DFT results

Compound & Method & Calculated minimum vertical gap between the valence and conduction bands [eV] & Bandgap calculated with spin–orbit coupling (SOC) [eV] \\
\hline
wurtz-stannite Li2CdGeO4 & HSE06 & 4.36 & 4.19 \\